DFT results

| Crystal | Space group | Method | Remark | Highest Γ-point phonon frequency [cm⁻¹] |
|---|---|---|---|---|
| NaLiBe₂As₂ | P-3m1 | PET-OMat-S (machine-learned potential) | without LO-TO splitting | 584 |
| Sc₂HfO | P6₃/mmc | GGA-PBEsol | without LO-TO splitting | 387 |